At the GGA-PBEsol level, ordered ZnTe0.75S0.25 [Cm] (+1% uniaxial deformation along [010]) shows a conduction-band effective mass of 0.12 m_0.
According to GGA-PBE, Ba2TiSnO6 [Pmm2] ((100) in-plane biaxial strain of +2.4%, no out-of-plane cell relaxation) has a conduction-band effective mass of 0.34 m_0.